Computed values

Compound  Case  Theory  Remark  SHR in charge state +1, from the geometry of charge state 0
β-trisilicon tetranitride  P–O complex (P_Si–O_i), spin magnetic moments of 0 and 1 μB in charge states +1 and 0, respectively, metastable in charge state +1  r2SCAN meta-GGA  it has rearranged away from the named sites; the pair isn't bound at some charges; one vibration describes it poorly; one charge would lose its carrier to a band; from an extrapolated curve; such values missed their lab check  15